{"formula": "InAlP2", "sg": "P-4m2", "case": "S on P's site, with the pure elements as reservoirs", "xc": "HSE06 hybrid DFT", "remark": "not checked against measurements", "formation energy with the Fermi level at midgap [eV]": -0.43, "equilibrium charge state for a mid-gap Fermi level [e]": 1, "energy of formation for net charge +1 with the electron chemical potential at the VBM [eV]": -1.56, "energy of formation for net charge -1 with the electron chemical potential at the VBM [eV]": 2.78}
{"formula": "the aqueous cleavage of the Zr-O bond of Zr(OH)3-OZr(OH)3 (a cluster model of ZrO2) by water (helped by NH3)", "case": "3 further explicit waters, etchant at 1 mol/L, hydrolysis", "xc": "PBE0-D3(BJ)/SMD//B3LYP-D4", "remark": "this method missed its lab check; includes the metal's uptake of water; the metal may hold too few waters; forms with a further bridge, which can be much lower, were left out", "Gibbs free energy of association of the separated reactants into the reactant complex at 25 °C [kJ mol⁻¹]": -67.7, "Gibbs free energy of the product complex relative to the separated reactants at 25 °C [kJ mol⁻¹]": -30.7}
{"formula": "aqueous [Bi(C2H5O7P2)(H2O)4]", "case": "roughly pentagonal bipyramidal, singlet, ligand bound by 1 alcohol O and 2 phosphoryl O, protonated at phosphoryl O ×2; ligand, in any protonation state: 1-hydroxyethane-1,1-diphosphonate", "xc": "ωB97M-V/SMD//B3LYP-D4 with no outer waters", "IAO net charge q(Bi) [e]": 1.76, "IAO charge on the 1-hydroxyethane-1,1-bisphosphonate ligand [e]": -2.11, "mean IAO partial charge on the H₂O ligands [e]": 0.09, "maximum hydrogen IAO charge [e]": 0.434}
{"formula": "reaction Ti(CH3)CpCl2* → TiCpCl2* + CH3* on Al-terminated Al3Ti(110)", "xc": "rev-vdW-DF2", "remark": "this method missed its lab check", "barrier height from the adsorbed reactant to the transition state [eV]": 0.73}
{"formula": "a-In-Ga-O (cation ratio In:Ga = 1:2)", "case": "Ga atom (bonded to 4 O; 3.14 Å from the defect) at an O vacancy holding one H (charge +1; as H on metal; the missing O was bonded to 2 In and 1 Ga; nearest metals Ga at 1.9 Å, In at 2.7 Å, Ga at 3.0 Å, Ga at 3.2 Å and In at 3.2 Å)", "xc": "r2SCAN meta-GGA", "remark": "not checked against measurements; a learned potential made the glass; without the cell's charged background, about 0.2 eV higher per unit of positive charge; with the core hole its sign may differ", "initial-state ΔBE(Ga 1s) vs. the Ga mean in the defect-free film [eV]": 0.31, "initial-state contribution to the Ga 1s binding energy shift, referenced to the same atom with no defect present [eV]": -0.04}
{"formula": "RhSi", "sg": "Pnma", "case": "Cl migration by the interstitial mechanism, at rest Cl takes a site of Si and pushes that atom out, in the fastest direction, along [010]", "xc": "r2SCAN+rVV10 + harmonic transition-state theory on rescaled r2SCAN geometries and vibrations", "remark": "not checked against measurements; the small cell strains the saddle, raising its energy; the barrier for three-dimensional diffusion is at rougher settings; one hop wasn't confirmed by a DFT saddle, so a barrier may be higher; most of the impurity would be trapped at vacancies, so a measured diffusivity would be lower", "log₁₀[D(100 °C)/(m² s⁻¹)]": -23.0, "log₁₀[D(400 °C)/(m² s⁻¹)]": -15.7, "log₁₀[D(800 °C)/(m² s⁻¹)]": -12.3, "Arrhenius activation energy Ea of diffusion at 400 °C [eV]": 1.22, "base-10 logarithm of the Arrhenius prefactor for diffusion in m²/s at 400 °C": -6.6}
{"formula": "bixbyite yttrium(III) oxide", "case": "Al_Y-Al_Y pair, charge +1, spin 1/2, on the Y site with 6 O at a mean 2.28 Å and the Y site with 6 O at a mean 2.28 Å, about C1 symmetry, nucleus: Al with 4 O at 1.82 to 1.88 Å, part of the defect, 3.02 Å from the atom with the most spin", "xc": "HSE06 hybrid DFT", "remark": "a lower, rearranged state exists; the isotropic part lacks core polarization", "isotropic hyperfine parameter a for ²⁷Al [MHz]": -4.60, "²⁷Al dipolar hyperfine coupling b (A∥ = a_iso + 2b) [MHz]": 0.38}
{"formula": "a-In–Ga–Zn–O with cation ratio In:Ga:Zn = 5:1:6", "case": "O atom (bonded to 1 In, 1 Ga and 2 Zn; 2.68 Å from the defect) at an O vacancy holding one H (charge -1; as H on metal; the missing O was bonded to 2 In and 2 Zn; nearest metals Zn at 1.8 Å, In at 1.9 Å, In at 1.9 Å, Zn at 2.5 Å and Zn at 3.1 Å)", "xc": "LAK on r2SCAN geometries", "remark": "such values missed their lab check; a learned potential made the glass; the structure isn't a minimum in HSE06; metals trap two of the electrons, and in HSE06 such forms are almost never as stable as charge +1", "¹⁷O C_Q [MHz]": 2.11}